Rb4GaVF12 in P-3m1 | HSE | calculated smallest valence-to-conduction band gap at the same k-point: 2.787 eV